Calculated properties

CaGeN [P4/nmm]; r²SCAN; shear modulus: 57 GPa; Young's modulus: 140 GPa
CaHgIn2 [I4/mmm, #139]; r²SCAN; logarithmic mean energy of the phonons that couple in r2SCAN: 7.0 meV; London penetration depth without defects in r2SCAN: 42 nm; coherence length without defects in r2SCAN: 449 nm; spread of the superconducting gap over the Fermi surface in r2SCAN: 34 %; product of λ and the phonons' mean square energy in r2SCAN: 61 meV²; depairing current density without defects: 12.5 MA/cm²
Ca2NiO4 [I4/mmm]; r²SCAN; volume: 11.3 Å³/atom
Ca3Ge3V2O12 [Ia-3d, #230]; r²SCAN (remark: the magnetic order is undecided); net moment: 0.00 μB/atom
AgZn2InS4(102) [I-42m, #121]; r²SCAN+rVV10; surface energy: 0.62 J/m2
CsNbSBr4 [C2, #5]; r²SCAN; static permittivity: 6.5
ZnAl2Se2S2 [C2, #5]; derived from AMSET without the carriers' screening of phonons (r²SCAN's bands fitted to HSE06's, with spin-orbit coupling), and from the phonons' Boltzmann equation (r²SCAN+rVV10); peak figure of merit with holes at 600 K for the lattice scaled from 300 K: 0.104
luzonite Ga3AlAs4; ensemble Monte Carlo (on r²SCAN's valleys corrected by HSE06); fall of the electrons' velocity between the field of its maximum and twice that field: 12 %; maximum drift velocity of electrons: 1.38 10⁷ cm/s; field at which electrons reach 90% of their maximum velocity: 3.9 kV/cm; electron mobility along the field by Monte Carlo: 5300 cm²/(V s); mean energy of electrons at 100 kV/cm: 0.566 eV; mean velocity of electrons over their first 50 nm at 100 kV/cm: 3.60 10⁷ cm/s